crystal	symmetry	system	functional	remark	result
amorphous Ga-Zn oxide (Ga:Zn = 1:1)	-	Zn atom (bonded to 5 O; 2.57 Å from the defect) at an O vacancy holding two H (charge +2; as one H on metal and a hydroxyl; the missing O was bonded to 2 Ga and 1 Zn; nearest metals Ga at 1.5 Å, Zn at 2.4 Å, Ga at 2.5 Å, Zn at 3.1 Å and Zn at 3.3 Å)	DFT-r2SCAN	not checked against measurements; a learned potential made the glass; without the cell's charged background, about 0.2 eV higher per unit of positive charge; with the core hole its sign may differ	initial-state Zn 1s binding-energy shift (relative to its element's mean in the defect-free film) 0.26 eV; initial-state Zn 1s binding-energy shift (relative to the same atom without the defect) 0.39 eV
polar orthorhombic (Pca21) ZrO2 with V on 3.12% of the cation sites and N on 1.56% of the anion sites	-	stress-free, one quasi-random Zr31VO63N cell	DFT-PBEsol	not checked against measurements	lattice constant a 5.263 Å; lattice constant b 5.042 Å; lattice constant c 5.066 Å
4H-SiC	-	hydrogen at an interstitial site neighboring a vanadium-for-silicon substitution, most stable geometry for each charge state	DFT-HSE06	not checked against measurements	relaxation volume (charge 0) 7.9 Å³; slope of the formation energy with tensile biaxial strain in the (001) plane (charge 0) -254 meV/%; slope of the formation energy with tensile strain under uniaxial stress along [100] (charge 0, minimum over orientations) -107 meV/%; slope of the formation energy with tensile strain under uniaxial stress along [100] (charge 0, maximum over orientations) -97 meV/%
clean Ge(100)-p(2×2) surface with asymmetric dimers	-	C atom (in CH3Al; bonded to 3 H and Al) of the adsorbed product of the step AlMe2* → AlMe* + Me* (earlier: AlMe3 monomer dissociates at its bond to Me), adsorption density 0.78 nm⁻²	HSE06 ΔSCF on r²SCAN+rVV10 geometries	not checked against measurements; the product may have lower forms	core-level C 1s binding-energy shift (relative to C bonded to 3 H and Al in gaseous AlMe3) -1.25 eV
amorphous In-Ga oxide (In:Ga = 3:1)	-	O atom (neighbours Ga at 1.82 Å (which has 4 O), Ga at 1.84 Å (5 O), In at 2.14 Å (6 O)), defect-free, quenched sample 7, 1 eV broadening, energy scale calibrated to ZnO's measured peak	r²SCAN with a full core hole	not checked against measurements; a learned potential made the glass	peak cross-section of the O K-edge absorption (1st of 2 peaks) 1.34 Mb; peak cross-section of the O K-edge absorption (2nd of 2 peaks) 0.68 Mb
isolated Mg adatom on the bare InP(110) surface	-	-	HSE06+D3(BJ)//r²SCAN+rVV10	the same calculation in r2SCAN+rVV10 missed its lab check on metal adatoms; the adatom is metastable, as it's lower once it enters or rearranges the surface	adsorption energy from the free atom (negative if bound) -1.758 eV
(101) surface of α-cristobalite SiO2 with 4.9 Q³ silanols/nm²	-	band of the O-H stretch of OH bonded to Hf (the 2nd highest in wavenumber of 3 such; one mode per cell) at the reacting site before the step Hf-O-H* + Hf(NMe2)4 → Hf-O-Hf(NMe2)3* + HNMe2 (earlier: HfCl4 binds at O-H and loses Cl as HCl, then H2O replaces the grafted group's Cl with OH, releasing HCl (three times)), computational cell 1.6 nm² in area	r²SCAN+rVV10	-	mean length of the stretching bonds 0.959 Å; Cartesian force constant between the bond's two atoms (along the bond) 51.2 eV/Å²
TiN(111), with a full layer of O in the places of the next N, and H on one O in three	-	adsorbed product of the step O-H* + TiCl4 → O-TiCl3* + HCl, coverage 1.08 per nm²	r²SCAN on r²SCAN+rVV10 geometries	an idealized termination; the product may have lower forms	work function with the adsorbate 5.45 eV
bare Cu2O(111)	-	reaction InMe3 → InMe2* + Me* (dissociative adsorption), simulation box cross-sectional area: 1.24 nm2	r²SCAN+rVV10	the reference surface relaxed to a lower form; the surface rearranged as it relaxed	length of the new In-O bond in the product 2.17 Å; length of the new C-Cu bond in the product 1.90 Å
ligand redistribution WOF4(g) + SiH2Cl2(g) → WH(O)F3(g) + SiHCl2F(g)	-	-	ωB97X-D3(BJ)	-	W-F distance (reacting bond in the first reactant) 1.85 Å; W-F Mayer bond order (reacting bond in the first reactant) 1.02; Hirshfeld charge on the W in the first reactant 1.01 e; Si-H distance (reacting bond in the second reactant) 1.47 Å; Si-H Mayer bond order (reacting bond in the second reactant) 0.94; Hirshfeld charge on the Si in the second reactant 0.35 e
otherwise H-terminated AlN(0001)	-	reaction OH* + H* → H2O(g) (recombinative desorption) at two neighbouring top atoms (Al-OH and Al-H), 0.75 ML H coverage, 1.00 nm² surface cell	RPBE//r²SCAN+rVV10	r2SCAN+rVV10 missed its lab check on barriers; a higher saddle may lie on the way	activation barrier 2.10 eV; reverse barrier (from the adsorbed products) 0.08 eV; overall barrier (largest rise from any state to a later one, desorption included) 3.25 eV
ordered Mg0.125Zn0.875Se	F-43m	ruthenium at an interstitial site (Ru_i), ordered alloy	r²SCAN with HSE06 band edges	a lower state may be missing	zero phonon line (electron capture at charge +2) 1.51 eV; relaxation energy (electron capture at charge +2) 0.42 eV; mean phonon energy (electron capture at charge +2) 21 meV; lower bound on the Huang Rhys factor (electron capture at charge +2) 20.0; classical barrier to nonradiative capture (electron capture at charge +2) 0.72 eV; emission width at 300 K (electron capture at charge +2) 0.35 eV
amorphous In-Ga oxide (In:Ga = 1:5)	-	O atom (bonded to 3 Ga; 3.11 Å from the defect) at interstitial H (charge -1; as a hydroxyl; nearest metals Ga at 2.4 Å, Ga at 2.6 Å, Ga at 2.7 Å, Ga at 2.7 Å and Ga at 2.8 Å)	LAK on r²SCAN geometries	such values missed their lab check; a learned potential made the glass; metals trap two of the electrons, and in HSE06 such forms are almost never as stable as charge +1	quadrupole coupling C_Q of ¹⁷O 5.25 MHz
one additional H atom incorporated in an amorphous W2C matrix	-	one model cell, minimum-energy site, neighbouring W atoms at 2.04, 2.05, 2.12, 2.12 and 2.18 Å	DFT-r2SCAN	a learned potential made the glass	vibrational frequency of H in the fixed host (lowest of three modes) 694 cm⁻¹; vibrational frequency of H in the fixed host (middle of three modes) 817 cm⁻¹; vibrational frequency of H in the fixed host (highest of three modes) 861 cm⁻¹
the reaction WCl3* → WCl2* + Cl* on W(110)	-	-	harmonic transition-state theory on RPBE//rev-vdW-DF2	the saddle is mainly another motion than the bond's breaking	log10 of the forward rate constant in s⁻¹ (200 °C) 6.9; log10 of the forward rate constant in s⁻¹ (300 °C) 7.9; log10 of the forward rate constant in s⁻¹ (400 °C) 8.6; log10 of the backward rate constant in s⁻¹ (300 °C, per site at unit coverages) 2.1
bare monoclinic ZrO2(-111)	-	ordered monolayer of the alcohol C8H18O (R-OH → RO* + H*, R = octyl, H* on a surface anion), 4.51 molecules per nm², 2 per cell	rev-vdW-DF2	this kind of calculation missed its lab check; such changes were mostly too negative; protons moved, so the layer isn't quite the equation's product	change in work function on coating (the step in the vacuum level, with no band bending) -1.52 eV
Ga,F-codoped polar orthorhombic Hf0.5Zr0.5O2 (Pca2₁) with Ga on 3.12% of cation sites and F on 1.56% of anion sites	-	unstressed, disorder represented by a single Zr16Hf15GaO63F quasirandom cell	DFT-r2SCAN	-	mean static permittivity (at fixed strain) 23.6; static permittivity along the long axis a (at fixed strain) 20.6; static permittivity along b (at fixed strain) 25.4; static permittivity along the polar axis c (at fixed strain) 24.9
Ir atom dissolved interstitially in amorphous Y2O3	-	charge state 0, averaged over the lowest-energy site in each cell	DFT-r2SCAN	a learned potential made the glass	Bader charge of Ir -0.23 e; net spin moment 1 μB
pristine Ru(0001)	-	band of the symmetric Ti-Cl stretch of Cl bonded to Ru and Ti (mixed with the Ru-Cl stretch of Cl bonded to Ru and Ti; one mode per cell) at the reacting site before the step TiCl3* → TiCl2* + Cl* (earlier: TiCl4 dissociates at its bond to Cl), computational cell 1.0 nm² in area	DFT-PBEsol	-	mean length of the stretching bonds 2.309 Å
pristine Ir(111)	-	band of the bend of IrH bonded to 9 Ir and Si (mixed with the rock of SiH2 bonded to three Ir; symmetric Ir-Si stretch of SiH2 bonded to three Ir; 2 modes per cell) at the reacting site before the step SiH3* → SiH2* + H* (earlier: SiH4 dissociates at its bond to H), computational cell 1.0 nm² in area	r²SCAN+rVV10	such values missed their lab check in r2SCAN+rVV10; one H had left the Si atom beforehand, which the equation doesn't show	harmonic wavenumber of the band's lowest mode 383 cm-1; harmonic wavenumber of the band's highest mode 415 cm-1
ZrSi2	Cmcm	germanium diffusing by the vacancy mechanism, replacing Si, paired with a vacancy on the Si sublattice, axis lengths c < a < b	PBEsol on r²SCAN geometries	the same calculation in r2SCAN missed its lab check	activation energy of diffusion at a fixed vacancy concentration 1.08 eV
Ge_Si defect 3.4 Å beneath the Si/Ti-terminated (210) surface of TiSi	-	lattice constants b < c < a	rev-vdW-DF2	-	height of Ge above the clean surface's top atoms -3.32 Å; displacement of Ge from the lattice site 0.06 Å; distance from Ge to the nearest Si 2.45 Å; distance from Ge to the nearest Ti 2.54 Å; Bader charge of Ge -1.20 e; largest displacement of a host atom 0.06 Å
α-Al2O3	R-3c	N on O's site next to interstitial Cu, charge +3, spin 3/2, about C1 symmetry, nucleus: O with 4 Al at 1.90 to 2.09 Å and 1 Cu at 1.98 Å, 3.9 Å from the atom with the most spin	r²SCAN on HSE06 geometries	in a test radical the isotropic part was over 25% off the all-electron value	isotropic ¹⁷O hyperfine coupling a -9.32 MHz; axial ¹⁷O hyperfine coupling b (A∥ = a + 2b) -5.44 MHz
Mo	Im-3m	Al-S pair (Al on Mo's site and S on Mo's site), 108-atom host supercell	PBEsol on rescaled r²SCAN geometries	not checked against measurements; may not be converged with the k-mesh; only an order of magnitude, with no vibrational entropy	log10 of the equilibrium pairing constant (the pairs' concentration over the product of the lone atoms', all per host atom, in dilute solution at 100 °C) 1.0; log10 of the equilibrium pairing constant (the pairs' concentration over the product of the lone atoms', all per host atom, in dilute solution at 400 °C) 0.8